Calculated properties

ordered Cd0.4Hg0.6Te [Cm], neutral antisite Cd on the Hg sublattice (CdHg) (site 2 of 2), 30-atom supercell, referenced to the pure elements by PBEsol -> energy of formation -0.5 eV
(001)-oriented Mg2YNi surface [Cmcm], 12.3 Å slab by LDA (remark: doubtful: it includes the strain energy of another functional's geometry) -> surface energy γ 1.1 J/m2